DFT results

SiF4 on an initially clean (111) surface of CoSi2, topmost layers Si-Co-Si, adsorbed without dissociation, 0.91/nm² | r²SCAN+rVV10 in VASP (remark: not checked against measurements; at best metastable, as a reacted form is lower in r2SCAN+rVV10) | E_ad (negative values indicate attraction to the surface): -0.26 eV
AlN (aluminum nitride), vacancy-H pair (V_Al–H_i), charge 0, spin 1, about Cs symmetry, nucleus: Al with 4 N at 1.87 to 1.89 Å, 1.89 Å from the atom with the most spin, mean of 2 alike | DD-PBE0 on HSE06 geometries (remark: the isotropic part lacks core polarization) | isotropic hyperfine parameter a for ²⁷Al: -11.7 MHz | axial part b of the aluminum-27 hyperfine interaction (A∥ = A_iso + 2b): 0.82 MHz
gaseous SnI3 | ωB97M-V//PBE0-D3(BJ) | ground-state spin multiplicity (2S+1): 2
amorphous Ga2O3, O atom (bonded to 3 Ga; 3.43 Å from the defect) at interstitial H (charge +1; as a hydroxyl; nearest metals Ga at 2.3 Å, Ga at 2.4 Å, Ga at 2.4 Å, Ga at 2.8 Å and Ga at 3.0 Å) | r²SCAN (remark: not checked against measurements; a learned potential made the glass; without the cell's charged background, about 0.2 eV higher per unit of positive charge; with the core hole its sign may differ) | O 1s binding energy shift without final-state effects, relative to the O average in the defect-free film: -0.04 eV | O 1s binding energy shift in the initial-state approximation, relative to the same atom without the defect: 0.07 eV
gaseous BH2(SiMe3) | PBE0-D3(BJ) | permanent electric dipole moment: 0.53 D | HOMO level: -7.54 eV | calculated E_LUMO − E_HOMO: 5.45 eV | ZPE correction to the electronic energy: 342.0 kJ mol⁻¹ | standard molar entropy at 298 K: 384 J/(mol K) | harmonic frequency of the strongest IR band: 854 1/cm
gaseous MoCl5(NH2), name: amidopentachloromolybdenum | ωB97M-V//ωB97X-D3(BJ) (remark: not checked against measurements; far from the other functionals) | vertical electron affinity: 4.25 eV | adiabatic electron affinity: 4.66 eV | vertical photodetachment energy of the anion: 4.86 eV
gas-phase dissociative ionization e⁻ + P(NMe2) → P⁺ + NMe2 + 2 e⁻ | r²SCAN-D4//ωB97X-D3(BJ) (remark: not checked against measurements) | thermochemical reaction threshold ΔE(0 K): 13.28 eV
InGaZnO4 with an amorphous structure, O atom (bonded to 2 Ga and 1 Zn at 1.84 to 1.98 Å) (the lower in coupling of 2 such), defect-free, melt-quenched sample 7 | r²SCAN (remark: such values missed their lab check; a learned potential made the glass; the sign means little, as η is near 1) | nuclear quadrupole coupling constant C_Q of ¹⁷O: 5.05 MHz | quadrupolar asymmetry parameter η_Q: 0.96
SiO(ads) on Al3Ti(110) with Al termination | r²SCAN+rVV10//rev-vdW-DF2 (remark: the same calculation in rev-vdW-DF2 missed its lab check; some starts fell apart, so it may be short-lived) | adsorption energy, with more negative values meaning stronger binding: -2.84 eV | formation energy referenced to gas-phase H2O, SiH4 and H2: -1.08 eV
amorphous-phase TiSi2O6, reaction Ti-O + H2O → Ti-OH + H-O of one molecule with one Ti-O bond, one typical bond, r(Ti–O) = 1.79 Å, CN(attacked Ti) = 4 O, CN(leaving O) = 1 Si + 1 Ti, θ at O = 165° relative to the bond | r²SCAN+rVV10 (remark: this method missed its lab check on reaction energies; a learned potential made the glass; other bonds change too; the search is unsure in glasses with a metal; the attacked bond doesn't fully break; counted from a lower form of the glass) | Gibbs energy of reaction Δ_rG (25 °C, all partial pressures 1 bar): 0.52 eV | Gibbs energy of reaction Δ_rG (400 °C, all partial pressures 1 bar): 1.13 eV | Gibbs energy of reaction Δ_rG (900 °C, all partial pressures 1 bar): 1.90 eV
bare Pt(111), surface Pt atom (bonded to 9 Pt, and to 2 C of the adsorbate; 0.2 Å above the adsorbate-free surface's top heavy atom; one of 2 alike) beside the adsorbed product of the step RuCp2 → Ru(C5H5)* + C5H5*, coverage 0.94 per nm² | r²SCAN+rVV10 (remark: the program warned about the relaxation's electronic state; the product may have lower forms) | minimum bond distance r_min(Pt–Pt): 2.75 Å | largest bond length d(Pt–Pt): 2.94 Å | d_min(Pt_surf–C_ads): 2.18 Å | maximum Pt–C bond distance to the adsorbate: 2.19 Å
polar orthorhombic (Pca21) ZrO2 with Ti on 6.25% of the cation sites, stress-free, one quasi-random Zr30Ti2O64 cell | GGA-PBEsol (remark: not checked against measurements) | lattice constant a: 5.249 Å | lattice parameter b: 5.030 Å | c-axis lattice parameter: 5.056 Å
Si2ON2 (space group Cmc21), B on Si's site | r²SCAN with HSE06 band edges + a polaron self-interaction correction (remark: the host's gap may be too narrow; this method missed its lab check) | acceptor ionization energy (0/-1): 1.69 eV | (0/-1) defect level below the bottom of the conduction band: 4.93 eV
hydroxylated α-Al2O3(0001) surface with 15.3 bridging OH groups per nm², Al atom (in C3H8AlO2; bonded to 2 O, and to 3 O of the surface) of the adsorbed product of the step O-AlMe(OiPr)* + H2O → O-Al(OH)(OiPr)* + CH4 (earlier: AlMe2(OiPr) monomer binds at O-H and loses Me as CH4), adsorbed at a surface density of 0.73 × 10¹⁴ per cm² | PBEsol ΔSCF on r²SCAN+rVV10 geometries (remark: not checked against measurements; the product may have lower forms) | Al 2p3/2 XPS chemical shift with respect to Al bound to O and 2 C in gas-phase dimethylaluminium isopropoxide: -1.83 eV
Cl substituting for Al at the (211) twin boundary in θ-CuAl2, substituting for Al 0.5 Å from the boundary plane, one solute atom per 0.74 nm² | r²SCAN (remark: not checked against measurements; the solute relaxes over 1 Å off that site) | E_seg relative to a substitutional site in bulk CuAl2 (negative if bound): -0.67 eV
aqueous [TiF4(H2O)2], octahedral, singlet | ωB97M-V/SMD//B3LYP-D4 with 12 explicit outer waters | total IAO charge on the outer water molecules: 0.32 e